{"compound": "AgGaSi5", "space_group": "No. 123", "method": "r2SCAN meta-GGA", "heat of formation [eV atom⁻¹]": 0.58}
{"compound": "Ta3MnRh4", "space_group": "No. 139", "method": "r2SCAN+rVV10", "remark": "doubtful: it includes the strain energy of another functional's geometry", "heat of formation [eV atom⁻¹]": -0.48}
{"compound": "La2ZnCd", "space_group": "Pmm2", "method": "DFT (PBEsol)", "heat of formation [eV atom⁻¹]": -0.28}
{"compound": "In2AlAs3", "space_group": "No. 8", "method": "HSE06 hybrid DFT", "remark": "doubtful: it includes the strain energy of another functional's geometry", "heat of formation [eV atom⁻¹]": -0.08}
{"compound": "HfZr4MoN6", "space_group": "No. 156", "method": "WC", "remark": "doubtful: it includes the strain energy of another functional's geometry", "heat of formation [eV atom⁻¹]": -1.81}
{"compound": "MoB4", "space_group": "No. 194", "method": "HSE06 hybrid DFT", "remark": "doubtful: it includes the strain energy of another functional's geometry", "heat of formation [eV atom⁻¹]": -0.27}
{"compound": "PbTe3", "space_group": "P4/mmm", "method": "HSE06 hybrid DFT", "remark": "doubtful: it includes the strain energy of another functional's geometry", "heat of formation [eV atom⁻¹]": -0.13}
{"compound": "Lu4N2O3", "space_group": "No. 12", "method": "r2SCAN meta-GGA", "heat of formation [eV atom⁻¹]": -2.83}
{"compound": "Bi2TlO4F", "space_group": "C2/m", "method": "DFT-LDA", "remark": "doubtful: it includes the strain energy of another functional's geometry", "heat of formation [eV atom⁻¹]": -1.58}
{"compound": "ScZrRuCo", "space_group": "No. 99", "method": "optPBE-vdW", "heat of formation [eV atom⁻¹]": -0.55}
{"compound": "PbGe7", "space_group": "R3", "method": "PET-OMat-S (machine-learned potential)", "heat of formation [eV atom⁻¹]": 0.17}
{"compound": "SrCaBi3", "space_group": "C2/c", "method": "r2SCAN meta-GGA", "heat of formation [eV atom⁻¹]": -0.77}
{"compound": "KAgF2", "space_group": "P63/mmc", "method": "PET-MAD-S 1.6 (machine-learned potential)", "heat of formation [eV atom⁻¹]": -2.03}
{"compound": "Zn2GeSiN4", "space_group": "I-4", "method": "DFT-LDA", "remark": "doubtful: it includes the strain energy of another functional's geometry", "heat of formation [eV atom⁻¹]": -0.94}
{"compound": "AgCd2GaSe3S", "space_group": "No. 8", "method": "DFT (PBEsol)", "heat of formation [eV atom⁻¹]": -0.51}
{"compound": "LiAlS2", "space_group": "No. 166", "method": "DFT (PBEsol)", "heat of formation [eV atom⁻¹]": -1.29}
{"compound": "NaAgBr2", "space_group": "No. 166", "method": "RPA@r2SCAN", "heat of formation [eV atom⁻¹]": -1.23}
{"compound": "Mg4HfAg", "space_group": "No. 123", "method": "DFT (PBEsol)", "heat of formation [eV atom⁻¹]": -0.03}
{"compound": "In3P2As", "space_group": "Cm", "method": "PET-MAD-S 1.6+D3(BJ) (machine-learned potential)", "heat of formation [eV atom⁻¹]": -0.36}
{"compound": "Ag3BiSe4", "space_group": "No. 121", "method": "r2SCAN+SOC", "heat of formation [eV atom⁻¹]": -0.08}
{"compound": "PtSeS", "space_group": "No. 10", "method": "rev-vdW-DF2", "heat of formation [eV atom⁻¹]": -0.43}
{"compound": "Zr4Ta4SiGe3", "space_group": "No. 107", "method": "r2SCAN+rVV10", "remark": "doubtful: it includes the strain energy of another functional's geometry", "heat of formation [eV atom⁻¹]": -0.73}
{"compound": "Ti6Ni4InGa", "space_group": "No. 139", "method": "DFT (PBEsol)", "heat of formation [eV atom⁻¹]": -0.36}
{"compound": "KGaGe", "space_group": "No. 194", "method": "WC", "heat of formation [eV atom⁻¹]": -0.24}
{"compound": "PdAuNiSn2", "space_group": "No. 156", "method": "SCAN", "remark": "doubtful: it includes the strain energy of another functional's geometry", "heat of formation [eV atom⁻¹]": -0.25}
{"compound": "Ag2ZnSnS3Te", "space_group": "No. 8", "method": "MACE-MPA-0+D3(BJ) (machine-learned potential)", "heat of formation [eV atom⁻¹]": -0.35}
{"compound": "Ti2AlC MAX phase", "method": "PET-OMAD-S (machine-learned potential)", "heat of formation [eV atom⁻¹]": -0.76}
{"compound": "SrAuP", "space_group": "No. 187", "method": "DFT-LDA", "heat of formation [eV atom⁻¹]": -0.98}
{"compound": "Pb3CdTeS3", "space_group": "No. 47", "method": "r2SCAN+rVV10+SOC", "heat of formation [eV atom⁻¹]": -0.51}
{"compound": "Au2CuAl3", "space_group": "No. 164", "method": "vdW-DF", "heat of formation [eV atom⁻¹]": -0.20}
{"compound": "In2Al5As4P3", "space_group": "R3m", "method": "optB88-vdW", "remark": "doubtful: it includes the strain energy of another functional's geometry", "heat of formation [eV atom⁻¹]": -0.49}
{"compound": "Ag3VS3Se", "space_group": "R3m", "method": "HSE06 hybrid DFT", "heat of formation [eV atom⁻¹]": -0.48}